DFT results

r²SCAN+rVV10 predicts that (dimethylamino)trimethylsilane adsorbed on α-cristobalite SiO2(101) with 4.9 single silanols per nm² (1.63 nm² cell) has a shortest distance from the molecule's N to the surface's H of 1.57 Å and a net Bader charge of the adsorbed molecule of 0.11 e.